First-principles data

tantalum oxide nitride (space group C2/m, #12)
functional: the study of doping limits (r²SCAN, against HSE06's band edges)
n-type doping limit below the conduction-band bottom: 0.29 eV
p-type doping limit above the valence-band top: 2.46 eV

K$_{2}$Ta$_{4}$O$_{11}$ (space group R$\bar{3}$c, #167)
functional: r²SCAN
bulk modulus: 189 GPa

V$_{6}$NiGa (space group Pm$\bar{3}$, #200)
functional: r²SCAN
shear modulus: 92 GPa
Young's modulus: 239 GPa

La$_{7}$Ta$_{3}$W$_{4}$O$_{30}$ (space group R3, #146)
functional: r²SCAN+rVV10
bulk modulus: 123 GPa

ScAl$_{3}$N$_{4}$ (space group Pm, #6)
functional: r²SCAN+rVV10
formation energy: -1.68 eV/atom

Cs$_{2}$Zr(BO$_{3}$)$_{2}$ (space group R$\bar{3}$m, #166)
functional: r²SCAN+rVV10
formation energy: -2.84 eV/atom

ScInSn (space group Cmcm, #63), pair: In Sn
functional: PET-MAD, in a cluster expansion on structures that the potential relaxed and DFT didn't
remark: or higher
temperature of full disorder by a learned potential's cluster expansion: 4000 K

Y$_{3}$O$_{4}$Br (space group Cmcm, #63)
functional: r²SCAN+U ΔSCF, scaled to measurement
estimated energy of Ce³⁺'s lowest 4f-5d absorption: 3.41 eV

TiPt$_{5}$Si (space group P4/mmm, #123)
functional: r²SCAN
bulk modulus: 246 GPa

olivine-type Mg$_{2}$SnSe$_{4}$
functional: r²SCAN+rVV10
volume: 24.9 Å³/atom

pyrochlore LHO
functional: r²SCAN+rVV10
bulk modulus: 179 GPa

Li$_{7}$NbO$_{6}$ (space group P1, #1)
functional: HSE
calculated band gap: 5.51 eV

Mg$_{2}$Ti$_{3}$O$_{8}$ (space group P6$_{3}$mc, #186)
functional: r²SCAN
magnetic moment: 0.00 μB/atom

Y$_{2}$IrAl$_{8}$ (space group P4/mmm, #123), neutral Y vacancy defect
functional: r²SCAN
change of the net moment by a vacancy: 0.00 μB

FeTa$_{3}$S$_{6}$ (space group P6$_{3}$22, #182)
functional: r²SCAN
largest atomic moment: 3.22 μB
magnetisation: 0.00 T
size of the spin polarisation at Fermi level: 0.00 %
lead of parallel spins over the best other order: -155 meV per magnetic atom

Ga$_{7}$Sn$_{8}$WF$_{40}$ (space group P$\bar{1}$, #2)
functional: r²SCAN
bulk modulus: 25 GPa

BiScS$_{3}$ (space group R3c, #161)
functional: r²SCAN+rVV10
calculated band gap: 1.88 eV

eta-Hf$_{4}$Zn$_{2}$N, (111) surface plane
functional: r²SCAN+rVV10
surface energy: 2.25 J/m2

CaBe$_{15}$Si$_{16}$As$_{32}$ (space group I$\bar{4}$, #82)
functional: r²SCANh
volume: 19.3 Å³/atom

Ca$_{11}$Fe$_{2}$N$_{10}$ (space group Cm, #8), (112) surface plane
functional: r²SCAN
remark: may be polar
surface energy: 0.86 J/m2

HfAs (space group Cmcm, #63)
functional: r²SCAN
density: 10.91 g/cm³
energy above competing phases: 88 meV/atom
cohesive energy: 5.72 eV/atom
states at Fermi level: 0.47 per eV per atom

Sc$_{3}$InS (space group Pnma, #62)
functional: r²SCAN+rVV10
volume: 21.1 Å³/atom

dithallium pentasulfide (space group P2$_{1}$2$_{1}$2$_{1}$, #19)
functional: HSE
calculated band gap: 2.40 eV
lab value: Tl2S5 (phase not stated): band gap 1.5 eV

NdCoSi$_{2}$ (space group Cmcm, #63)
functional: RPBE
adsorption energy of Cl less that of OH by RPBE: -0.712 eV

Sc$_{16}$Co$_{24}$NiIr$_{7}$ (space group C2/m, #12), (110) surface plane
functional: r²SCAN
surface energy: 2.21 J/m2

Ta$_{5}$Ga$_{2}$C$_{3}$ (space group R$\bar{3}$m, #166)
functional: r²SCAN
elongation of the equilibrium shape: 1.25
flatness of the equilibrium shape: 1
share of the equilibrium shape on its main form of face: 47.8 %
mean surface energy of the equilibrium shape: 2.30 J/m²
formation energy of a 5 nm particle: -0.360 eV per atom
sphericity of the equilibrium shape: 0.92

Y$_{2}$GeO$_{2}$ (space group I4/mmm, #139)
functional: r²SCAN
bulk modulus: 72 GPa

Fe2CoSn (space group F-43m), double counting: fixed, kelvin: 600
functional: r²SCAN+DMFT at 600 K with a fixed double counting, paramagnetic
paramagnet's gap by DMFT: 0.0 eV
paramagnet's largest lasting local moment along one axis by DMFT: 2.54 μB
largest instantaneous local moment along one axis by DMFT: 2.75 μB

La3Ir2B2N3 (space group I4/mmm), neutral N vacancy, N-rich
functional: GGA-PBEsol
formation energy: 2.49 eV

Co$_{2}$AlSi$_{2}$ (space group P$\bar{3}$m1, #164)
functional: GGA-PBEsol
formation energy: -0.62 eV/atom

ScAlN2 (space group Pna21)
functional: r²SCAN
density: 3.42 g/cm³
energy above competing phases: 177 meV/atom
cohesive energy: 6.03 eV/atom

potassium tetrasilicate (space group P$\bar{1}$, #2)
functional: r²SCAN
formation energy: -2.86 eV/atom
lab value: formation enthalpy -4315.8 kJ/mol (triclinic, 298 K)